Calculated properties

| Compound | System | Theory | Remark | Result |
|---|---|---|---|---|
| non-crystalline In–Ga–Zn oxide with [In]:[Ga]:[Zn] = 2:1:1 | O atom (bonded to 1 In, 1 Ga and 1 Zn; 2.80 Å from the defect) at an O vacancy holding one H (charge +1; as H on metal; the missing O was bonded to 3 In and 1 Ga; nearest metals In at 2.0 Å, Ga at 2.0 Å, In at 2.7 Å, In at 3.3 Å and Ga at 3.6 Å) | HSE06 on r2SCAN geometries | such values missed their lab check; a learned potential made the glass | ¹⁷O C_Q 4.80 MHz |
| InGaZnO₄ (amorphous) | O atom (bonded to 2 In, 1 Ga and 1 Zn; 2.73 Å from the defect) at an O vacancy holding one H (charge -1; as H on metal; the missing O was bonded to 1 In and 2 Zn; nearest metals Zn at 1.9 Å, In at 2.2 Å, Zn at 2.4 Å, Ga at 3.0 Å and Zn at 3.5 Å) | r²SCAN | such values missed their lab check; a learned potential made the glass; metals trap two of the electrons, and in HSE06 such forms are almost never as stable as charge +1 | ¹⁷O C_Q 2.38 MHz; ηQ 0.77 |
| non-crystalline In–Ga–Zn oxide with [In]:[Ga]:[Zn] = 5:1:3 | O atom (bonded to 3 In and 1 Zn; to 3 In without the defect; 3.63 Å from the defect) at an O vacancy holding one H (charge +1; as H on metal; the missing O was bonded to 3 In and 1 Zn; nearest metals Zn at 1.6 Å, In at 2.1 Å, In at 2.6 Å, Zn at 3.0 Å and In at 3.0 Å) | LAK on r2SCAN geometries | such values missed their lab check; a learned potential made the glass | ¹⁷O C_Q 3.04 MHz |
| amorphous In-Ga-Zn oxide (In:Ga:Zn = 3:1:1) | O atom (bonded to 4 In; 3.29 Å from the defect) at an O vacancy (charge 0; the missing O was bonded to 2 In and 1 Zn; nearest metals In at 1.3 Å, In at 2.2 Å, Zn at 2.8 Å, Ga at 3.2 Å and In at 3.5 Å) | HSE06 on r2SCAN geometries | such values missed their lab check; a learned potential made the glass; includes a lasting rearrangement of the glass | ¹⁷O C_Q 2.78 MHz |
| amorphous In-Zn mixed oxide with a molar In-to-Zn ratio of 1:1 | O atom (bonded to 2 In and 2 Zn; to 2 In and 3 Zn without the defect; 2.45 Å from the defect) at interstitial H (charge -1; as H on metal; nearest metals Zn at 1.7 Å, In at 1.8 Å, Zn at 2.5 Å, In at 2.8 Å and Zn at 3.3 Å) | HSE06 on r2SCAN geometries | such values missed their lab check; a learned potential made the glass; usually not the lowest form at this charge | ¹⁷O C_Q -3.60 MHz |
| amorphous In-Ga-Zn oxide (In:Ga:Zn = 3:1:2) | O atom (bonded to 2 In and 1 Ga; 3.25 Å from the defect) at interstitial H (charge +1; as a hydroxyl; nearest metals Zn at 2.4 Å, In at 2.5 Å, Ga at 2.6 Å, Ga at 2.9 Å and In at 2.9 Å) | LAK on r2SCAN geometries | such values missed their lab check; a learned potential made the glass; includes a lasting rearrangement of the glass | ¹⁷O C_Q 4.53 MHz |
| amorphous In-Ga mixed oxide with a molar In-to-Ga ratio of 1:1 | O atom (bonded to 2 In and 1 Ga; 3.44 Å from the defect) at interstitial H (charge +1; as a hydroxyl; nearest metals In at 2.7 Å, In at 2.7 Å, Ga at 2.8 Å, In at 2.8 Å and In at 2.9 Å) | HSE06 on r2SCAN geometries | such values missed their lab check; a learned potential made the glass; includes a lasting rearrangement of the glass | ¹⁷O C_Q 5.09 MHz |
| non-crystalline In–Ga–Zn oxide with [In]:[Ga]:[Zn] = 1:3:6 | O atom (bonded to 4 Zn; 3.56 Å from the defect) at an O vacancy (charge +2; the missing O was bonded to 1 Ga and 3 Zn; nearest metals Zn at 2.1 Å, Ga at 2.3 Å, Zn at 2.5 Å, Zn at 2.6 Å and Zn at 3.1 Å) | r²SCAN | such values missed their lab check; a learned potential made the glass; includes a lasting rearrangement of the glass | ¹⁷O C_Q 2.27 MHz; ηQ 0.72 |
| non-crystalline In–Ga–Zn oxide with [In]:[Ga]:[Zn] = 1:2:1 | O atom (bonded to 4 In; 3.19 Å from the defect) at an O vacancy holding one H (charge +1; as H on metal; the missing O was bonded to 1 In, 2 Ga and 1 Zn; nearest metals Ga at 1.8 Å, In at 2.0 Å, Ga at 2.5 Å, Zn at 2.6 Å and Ga at 3.7 Å) | LAK on r2SCAN geometries | such values missed their lab check; a learned potential made the glass | ¹⁷O C_Q 1.55 MHz |
| Ga₂O₃ (amorphous) | O atom (bonded to 3 Ga at 1.83 to 1.98 Å), defect-free, quenched sample 2 | HSE06 on r2SCAN geometries | such values missed their lab check; a learned potential made the glass | ¹⁷O C_Q 5.27 MHz |
| amorphous In-Ga mixed oxide with a molar In-to-Ga ratio of 1:2 | O atom (bonded to 1 In and 2 Ga; to 2 In and 2 Ga without the defect; 2.54 Å from the defect) at an O vacancy (charge +2; the missing O was bonded to 4 Ga; nearest metals Ga at 2.1 Å, Ga at 2.1 Å, Ga at 2.1 Å, Ga at 2.2 Å and Ga at 3.3 Å) | LAK on r2SCAN geometries | such values missed their lab check; a learned potential made the glass; the sign means little, as η is near 1 | ¹⁷O C_Q -3.81 MHz |